{"compound": "ordered AlSe0.75S0.25", "space_group": "P3m1, no. 156", "method": "r²SCAN", "hole mass (harmonic mean over directions) [m_e]": 0.494}
{"compound": "CuRh", "space_group": "Pm-3m, no. 221", "method": "GGA-PBEsol", "magnetic moment [μB/atom]": 0.43}